DFT results

formula; symmetry; theory; result
Ba2Sr5Ca5; C2/m; r²SCAN; "shear modulus 5.6 GPa; Young modulus 14.6 GPa; Poisson's ratio 0.31; density 2.42 g/cc; B 12.7 GPa; universal anisotropy index A^U 4.0"
Ca2MgN; R-3m; r²SCAN; "shear modulus 17.9 GPa; Young modulus 46.1 GPa; Poisson's ratio 0.29; density 2.05 g/cc; B 35.7 GPa; universal anisotropy index A^U 3.5"
TiPt5Sb; P4/mmm; r²SCAN; "mean Bader charge on titanium atoms 1.72 e; mean Bader charge on platinum atoms -0.52 e; mean Bader charge on antimony atoms 0.86 e"
ZrIrAl; Pnma; r²SCAN; "mean Bader charge on zirconium atoms 1.67 e; mean Bader charge on iridium atoms -3.44 e; mean Bader charge on aluminum atoms 1.77 e"
LiCe2CuO2Te2; P-4m2; r²SCAN; electron effective mass 5.20 mₑ
Sr2Fe2OS2F2; I4/mmm; r²SCAN; "S quadrupolar coupling constant C_Q (absolute value) 4.98 MHz; highest pure quadrupole resonance frequency of sulfur 2.49 MHz; principal component of the electric field gradient at the fluorine site 1.04 ×10²¹ V/m²; asymmetry parameter of the electric field gradient at F 0.00"
jeremejevite Al6(BO3)5F3; -; r²SCAN; bulk modulus B 164 GPa
ThPa2O6; P-3m1; r²SCAN; ⟨ε_2^inter⟩ (800–2500 nm) 10